SnZnN2 in Pca2_1 was studied in r2SCAN, where its relative energy vs. Pna21 ordering equals 79.93 meV/atom.
Within RPBE, AlCsSiO4 in Pnc2 (remark: doubtful: it includes the strain energy of another functional's geometry) is found to have a relative energy vs. Pna21 ordering of 90.29 meV/atom.